Calculated properties

monoclinic HfO2 in P21/c, Sr on Hf's site, net spin 1 μB at charge +1 and 0 μB at charge 0, in a metastable form at charge 0; HISS (remark: such values missed their lab check); vertical emission energy for recombination of a conduction band electron with the defect in charge state +1 3.91 eV